Calculated properties

At the hybrid DFT (HSE06) level, 15R-ZnS shows a computed Eg (direct) of 3.438 eV. As measured, ZnS (β, F-43m) has a band gap of 3.6 eV (0 K).
According to DFT (r2SCAN), Zr₄HfWN₆ (space group No. 12) has a mean density of states in a window of roughly ±0.4 eV centred on EF of 0.306 states/eV per atom, a G_VRH of 75.59 GPa, an isotropic Young's modulus in the Voigt–Reuss–Hill (VRH) scheme of 197.7 GPa, an isotropic Poisson ratio (VRH) of 0.308, a polycrystalline longitudinal elastic wave velocity vl of 5.702 km s⁻¹ and a speed of sound (shear waves, polycrystal) of 3.004 km s⁻¹.
At the r2SCAN+SOC level, ZrAgZn (space group No. 189) shows a mean atomic volume of 18 Å³/atom.
At the r2SCAN+rVV10 level, VMo₂PtTe₈ (space group No. 10) shows a ΔHf of -0.2 eV per atom.
At the optB88-vdW level, Mo2CrRuN4 (space group P-3m1) shows a mean atomic volume of 10 Å³/atom.
At the DFT-PBEsol level, Nb₂TiZr₂N₅ (space group No. 160) shows a mean density of states in a window of roughly ±0.2 eV centred on EF of 0.378 states/eV per atom.
At the DFT (LDA) level, Pt3Rh3Al2 (space group Pmmm) shows a mean density of states in a window of roughly ±0.2 eV centred on EF of 0.695 states/eV per atom.
At the DFT (r2SCAN) level, Ni3Sn2Sb (space group Cmcm) shows a computed band gap Eg of 0.0 eV.